Br6 Cd1 Pb2, ultrathin sheet / WC (remark: doubtful: it includes the strain energy of another functional's geometry) / mixing energy relative to isostructural PbBr2 and CdBr2 sheets 5.768 meV per atom